DFT results

Pt2BP7F24 (R3m), (12-32) facet by r²SCAN+rVV10 => γ_surf 0.1 J m⁻²
Tl2CdO2 (P-3m1) by DD-r²SCANH with spin-orbit coupling => minimum direct energy gap less the fundamental gap with the dielectric-dependent hybrid DD-r²SCANH 0.80 eV
Pt6La4O19 (I23), (211) facet by r²SCAN => γ_surf 1.5 J m⁻²
PaCo2Al (Fm-3m), (100) surface by r²SCAN (remark: perhaps lowered by a distortion) => γ_surf 1.5 J m⁻²
Lu6Os6Ga16Si (R3m) by r²SCAN => bulk modulus 124 GPa
VFe3Co4 (R-3m) by r²SCAN => average volume per atom 12 A^3/atom
beta-indium monoselenide by vdW-DF3-opt2 => theoretical density 5.41 g cm⁻³, E_hull (compound itself excluded from the hull) -15 meV/atom; vs measured: density 5.55 g/cm³ (hexagonal)
Sc8Zr4Ti8N19 (R-3m) by r²SCAN => shear modulus 166 GPa, Young's modulus E 405 GPa
beryllium diphosphide (BeP2) (I4_1/amd) by HSE06 => computed band gap Eg 0.4 eV
KPtSe2 (I4/mmm) by r²SCAN+rVV10 => theoretical density 5.86 g cm⁻³, E_hull (compound itself excluded from the hull) 565 meV/atom, crystal binding energy relative to isolated atoms 3.38 eV/atom, D(EF) 0.93 per eV per atom
monoclinic LaTaO4 (P21/c), O vacancy by r²SCAN, against HSE06's band edges => oxygen vacancy donor level below the conduction band minimum 0.71 eV, ionisation energy of the defect's deepest level with respect to the closer band edge 1.11 eV
Li6MgTe4 (P-4m2), (114) surface by r²SCAN => γ_surf 0.3 J m⁻²
Gd2Zr2O7 (Fd-3m) by HSE06 => computed min. direct gap 4.70 eV
Nb2Ta5Te (P2_1/c), (100) facet by RPBE (remark: on (100), next to Nb) => transition-state energy ETS for dissociative adsorption of H2 with the RPBE functional 0.69 eV, RPBE energy of H2 fragments coadsorbed on neighboring sites -0.77 eV
Zr2TlS4 (P2_1/m) by r²SCAN => magnetic moment per atom 0.0 μB/atom
SnTlK3S4 (P-43n) by r²SCAN+rVV10 => bulk modulus 26 GPa